Simulation summary

According to r²SCAN ΔSCF on r²SCAN+rVV10 geometries, a surface Zn atom (bonded to 3 O, and to Xe of the adsorbate; 1.9 Å below the adsorbate-free surface's top heavy atom) beside reacted XeF2 (split into Xe (on Zn) and 2 × F (on Ga)) on bare amorphous InGaZnO4 (coverage 0.86 per nm²) (remark: its lab check passed, but had no case like this; one small patch, and a learned potential made the glass; its calibration, in a metal, may not carry over; other products may be lower) has a Zn 2p3/2 core-level binding energy (CLBE, from the surface's pre-adsorption vacuum level, aligned to one measured peak) of 1027.74 eV. At the r²SCAN ΔSCF on r²SCAN+rVV10 geometries level, a surface Zn atom (bonded to 3 O, and to O of the adsorbate; 1.2 Å below the adsorbate-free surface's top heavy atom) beside reacted EtOH (split into C2H5O (on Zn) and H (on O)) on hydroxylated wurtzite ZnO(0001), with 5.6 bridging OH per nm² (coverage 0.92 per nm²) (remark: the slab has an unscreened polarization field; the slab's own field lowers the top's lines by roughly 0.2 eV against the substrate's; its calibration, in a metal, may not carry over; other products may be lower) shows a Zn 2p3/2 core-level binding energy (CLBE, from the surface's pre-adsorption vacuum level, aligned to one measured peak) of 1024.17 eV.